r²SCAN-D4/SMD//B3LYP-D4 predicts that Si–Si bond breaking by HF attack on SiH2(OH)-SiH(SiH3)2 in water (cluster model for Si) (3 additional explicit water molecules, 1 M etchant, associative mechanism) (remark: this method missed its lab check; the change with temperature is unreliable) has a lg(k/s⁻¹) per bond from Eyring theory at 80 °C and c(etchant) = 1 mol/L of 1.4.
PW6B95-D3(BJ)//ωB97X-D3(BJ) gives an intermediate of the gas-phase ligand exchange Rh(Me-amd)(CO)2 + BH3 → RhH(CO)2 + BH2N(C(CH3)(NCH3))(CH3) (singlet, with both the old and the new bonds; Me-amd: N,N'-dimethylacetamidinate) (remark: not checked against measurements) a ΔH(298 K) relative to separated reactants of -226.2 kJ mol⁻¹.
DLPNO-CCSD(T)/CBS//B3LYP-D4 plus ωB97M-V/SMD solvation gives the reaction of Si(OH)F2-H with F⁻ in water that breaks the Si–H bond (3 additional explicit water molecules, 1 M etchant, associative mechanism) (remark: this method missed its lab check) a ΔG‡ at 25 °C (maximum rise in G from the reactants or any prior minimum) of 110.9 kJ mol⁻¹ and a lg(k/s⁻¹) per bond from Eyring theory at 25 °C and c(etchant) = 1 mol/L of -6.6.
a collision-limit estimate on r²SCAN-D4//PBE0-D3(BJ) predicts that the gas-phase reaction GaMe2(OSiH3) → GaMe(OSiH3) + Me (remark: not checked against measurements) has an upper-bound log10 k(p→∞) at 200 °C, with k in s⁻¹ of -13.9, an upper-bound log10 k(p→∞) at 300 °C, with k in s⁻¹ of -8.4 and an upper-bound log10 k(p→∞) at 400 °C, with k in s⁻¹ of -4.5.
scalar-relativistic CCSD(T) gives an isolated pair of neutral Mg and Ag atoms (lowest electronic state found, head-on collision, by centre-of-mass energy) (remark: not checked against measurements) an apsis of the collision at 1000 eV of 0.514 Å and an apsis of the collision at 3000 eV of 0.344 Å.
HSE06 ΔSCF on r²SCAN+rVV10 geometries predicts that a surface F atom (bonded to Si, and to Al of the adsorbate; 0.5 Å below the adsorbate-free surface's top heavy atom) beside reacted AlMe3 (split into C2H6Al (on F and O) and CH3 (on Si)) on amorphous SiO2 bearing 4.1 fluorine atoms per square nanometer (adsorbed at a surface density of 0.69 × 10¹⁴ per cm²) (remark: its lab check passed, but had no case like this; one small patch, and a learned potential made the glass; the surface is metastable, as it has a lower form; other products may be lower) has an EB(F 1s) (adsorbate-free surface E_vac = 0, calibrated to one experimental line) of 694.67 eV.
a collision-limit estimate on r²SCAN-D4//PBE0-D3(BJ) gives the gas-phase reaction Sc(nacnac)3 → Sc(nacnac)2 + nacnac (nacnac: N,N'-dimethyl-2,4-pentanediiminato) (remark: not checked against measurements; the functionals disagree widely) an upper-bound log10 k(p→∞) at 200 °C, with k in s⁻¹ of -18.1, an upper-bound log10 k(p→∞) at 300 °C, with k in s⁻¹ of -11.1 and an upper-bound log10 k(p→∞) at 400 °C, with k in s⁻¹ of -6.2.
ωB97M-V//ωB97X-D3(BJ) gives gaseous NMe (name: methylnitrogen) (remark: not checked against measurements) an IP_vert of 10.92 eV and an adiabatic IE with rearrangement upon ionization of 7.56 eV.
ωB97M-V//ωB97X-D3(BJ) predicts that the gas-phase dissociation CuO⁻ → Cu⁻ + O (remark: not checked against measurements; unsure, as CCSD(T) disagrees) has a D(0 K) of 3.14 eV.
HSE06 on r²SCAN+rVV10 geometries gives zinc blende AlN with Lu on 41.7% of the cation sites (stress-free, one quasi-random Al28Lu20N48 cell) (remark: not checked against measurements) a valence-band-edge shift from the wurtzite phase, referenced to the anions of -0.03 eV and a CBM relative to wurtzite CBM (aligned at the anions) of -0.36 eV.
r²SCAN+rVV10//rev-vdW-DF2 gives the conversion of adsorbed Ti(N(CH3)2)2Cl2 and Al(C2H5)2 species into adsorbed Ti(N(CH3)2)2Cl and Al(C2H5)2Cl species on Al3Ti(110) with Al termination (remark: this method puts whole depositions too far uphill) a ΔEr (each adsorbed species calculated separately) of 0.16 eV.
rev-vdW-DF2 gives solid Ba(diglyme)(C2H12B2N)2 (C2H12B2N has SMILES [BH3-][N+]([BH3-])(C)C) (molecular crystal, space group Pnma, 4 formula units per primitive cell, hypothetical packing copied from the Ca analogue) a ρ of 1.274 g/cm3, a length of the shortest crystallographic axis of 10.350 Å, a second-largest lattice constant of 11.113 Å and a largest lattice constant of 18.807 Å.
r²SCAN+rVV10 gives 6-atom Sb nucleus on a Ta(110) substrate (not reacted with the substrate) (remark: this method missed its lab check) an energy of the heaped or upright form less the flat-lying form of 5.12 eV.
r²SCAN+rVV10 gives hydroxylated wurtzite ZnO(0001), with 5.6 bridging OH per nm², after adsorbing 5.5 HF per nm² (1.08 nm² cell) (remark: a rebuilt layer, which a real surface needn't reach; the polar slab has an unscreened field) a Q_Bader (mean, before modification) of surface Zn that ends up bonded to 1 added F of 1.30 e, a mean net atomic charge (Bader) after modification, surface Zn with 1 added F neighbors of 1.33 e, an average initial length of the Zn–O back bonds left unbroken by the modification, for surface Zn atoms that bond to 1 added F of 1.972 Å and a mean bond distance from surface Zn carrying 1 added F to its back-bonded O neighbors, intact bonds, after modification of 1.971 Å.
ωB97M-V/SMD//B3LYP-D4 predicts that the aqueous cleavage of the Ga-O bond of Ga(OH)2(H2O)-OGa(OH)2(H2O) (a cluster model of Ga2O3) by H3PO4 (3 further explicit waters, etchant at 1 mol/L, a path on which the metal first binds the new group) (remark: this method missed its lab check; includes the metal's uptake of water; the metal may hold too few waters; forms with a further bridge, which can be much lower, were left out) has an electronic energy change on forming the reactant complex from the isolated reactants of -94.3 kJ mol⁻¹, an electronic energy change from the separated reactants to the first transition state (forming the Ga-O bond) of -85.4 kJ mol⁻¹, an electronic energy ΔE of the intact-bond intermediate with a new non-aqua ligand on the metal, measured from the isolated reactants of -137.0 kJ mol⁻¹, an Eel(TS2, Ga–O cleavage) − Eel(separated reactants) of -96.0 kJ mol⁻¹ and an electronic energy of the post-reaction complex with respect to the separated reactants of -106.2 kJ mol⁻¹.
HSE06 on r²SCAN+rVV10 geometries predicts that a T-phase (P42/nmc) Hf0.5Zr0.5O2 (110) film with 6 layers of metal ions and vacuum on both sides (Miller indices referred to a 3.6 × 3.6 × 5.2 Å cell, alternating Hf and Zr planes, 1 O each replaced by 2 F per surface per 26 Å² cell) (remark: not checked against measurements; it may have no barrier to the lower form; only metastable) has a surface formation energy (mean of both faces, relative to the crystal and free HF and H2O at 0 K) of 0.26 J/m², a ΔE vs. bulk m-phase (P21/c) and free HF and H2O at 0 K of 195.5 meV per cation, a surface reaction energy for HF on the bare film, per O swapped for 2 F with H2O eliminated (negative if downhill) of -2.540 eV, an absolute vacuum-level difference between the two surfaces of 0.07 eV and a ΔIP vs. bare film (bulk VBM reference, mean of both surfaces) of 0.47 eV.
r2SCAN meta-GGA predicts that the V_{C} defect in 4H-SiC (P63mc) (polytype 4H, defect charge 0, C position with 4-fold Si coordination at 1.89 Å) (remark: such values missed their lab check; the frozen core may make Si's shifts 10 to 20% too large) has an initial-state ΔEB(Si 2p), defective minus perfect crystal, for a single atom 1.8 Å from the defect centre (lower signed value of 2 site types there) of 0.12 eV, an initial-state Si 2p core-level binding energy shift relative to the pristine crystal for an atom 1.8 Å from the defect center (higher value of 2 inequivalent site types at that distance) of 0.18 eV, a ΔEB(Si 2p) relative to the perfect crystal (initial state, mean of 2 atoms 1.9 Å from the defect centre) of 0.17 eV and a ΔEB(Si 2p) relative to the perfect crystal (initial state, mean of 2 atoms 4.7 Å from the defect centre) of 0.20 eV.
HSE06 on r²SCAN geometries predicts that a single Tl atom inserted into an amorphous SiN:H network with 20 at.% H (q = +3, EF = Eg/2 above the VBM, average of the lowest-energy sites of all cells) (remark: not checked against measurements; the glass is a bond-switching model; the guest binds to a flaw of the glass in some cells) has an E_sol (ref. free Tl atom) of 2.02 eV.
ωB97M-V//ωB97X-D3(BJ) predicts that gas-phase elimination of an atomic oxygen anion from Zr(O)H⁻ to leave ZrH (remark: not checked against measurements; unsure, as CCSD(T) disagrees; a ground state's spin is unsure) has a D(0 K) of 7.58 eV.
optB86b-vdW on r²SCAN geometries predicts that vacancy-assisted lithium migration in HfN (Fm-3m) (substituting for Hf, as a complex with a vacant Hf site) (remark: not checked against measurements; activation energies built on it missed their lab check) has an Em (3D) of 3.67 eV and a highest transition-state energy among the impurity hops, referenced to the ground-state impurity–vacancy complex of 1.45 eV.
HSE06 on r²SCAN+rVV10 geometries gives wurtzite AlN with B on 20.8% of the cation sites (stress-free, one quasi-random Al38B10N48 cell, uniform polarization reversal through the layered hexagonal structure) a calculated band gap Eg (at the transition state) of 4.51 eV.
PBE0-D3(BJ)/SMD//B3LYP-D4 predicts that the oxidation of the Ge–Sn bond in the GeSn cluster model Ge(OH)3-SnH3 by HO2⁻ in water (explicit solvation by 3 extra waters, 1 molar etchant, oxidation in more than one elementary step) (remark: this method missed its lab check; the change with temperature is unreliable) has a lg(k/s⁻¹) per bond from Eyring theory at 80 °C and c(etchant) = 1 mol/L of 3.9.
LC-ωPBE-D3(BJ)/SMD//B3LYP-D4 predicts that aqueous-phase Si–N bond cleavage by H2O, assisted by H3PO4, at the Si(OH)2-NH linkage of the ring Si(OH)2NH(SiH2NH)2 (cluster model of silicon nitride) (3 additional explicit water molecules, 1 M etchant, associative mechanism) (remark: this method missed its lab check; ωB97M-V's Si-N barriers are far below those from measured etch rates) has a ΔG‡ at 25 °C (maximum rise in G from the reactants or any prior minimum) of 38.1 kJ mol⁻¹ and a lg(k/s⁻¹) per bond from Eyring theory at 25 °C and c(etchant) = 1 mol/L of 6.1.
r2SCAN meta-GGA gives the Cl_{i} defect in NiAl (Pm-3m) (lowest-energy site, Cl coordinated by 2 Ni and 2 Al) a Cl LVM energy (lowest of 3 modes, fixed host) of 39 meV, an intermediate ħω of the three localized Cl modes in a rigid host lattice of 43 meV and a ħω_max of the three Cl modes (fixed host) of 50 meV.